Calculated properties

With PBE+D3(BJ), we obtain for Bi2Sb2S3Te3 (No. 8) a mean spacing of neighbouring layers of 9.647 angstrom.
With GFN1-xTB (tight binding), we obtain for SnSi (No. 119) a mixing enthalpy (reference states: Sn and Si, both in space group I41/amd) of 72.40 meV/atom.
Calculations on the (010) surface of SnGeO4 (Cmmm) (10.0 Å film) with SevenNet-0 (machine-learned potential) yield a surface formation energy of 0.98 J m-2.
Calculations on ZrTi2N2O (No. 107) with PBE+U yield a mean density of states in a window of roughly ±0.2 eV centred on E_F of 0.500 states/eV per atom.
With DFT-LDA, we obtain for Ta_Nb in HfNbS4 (No. 164) (1 out of 4) a substitution energy of 0.02 eV.
With LDA (VWN), we obtain for the (0001) face of LiHg3 (No. 194) (9.6 Å thick film) (remark: doubtful) a mean density of states in a window of roughly ±0.2 eV centred on E_F of 0.401 states/eV per atom.
With r²SCAN, we obtain for the (111) surface of C (Fd-3m) (4.1 Å film, hydrogen-capped) an ionization potential of 4.14 eV.
With r2SCAN+SOC, we obtain for the (11-20) face of InBP2 (No. 160) (5.4 Å thick film) (remark: doubtful: it includes the strain energy of another functional's geometry) a surface formation energy of 0.22 J m-2.